Simulation summary

| Crystal | Case | Theory | Work function Φ [eV] |
|---|---|---|---|
| PbTl2GeTe2 | 2D sheet, 180°-twisted bilayer, Te-on-Pb stacking | optB88-vdW | 5.16 |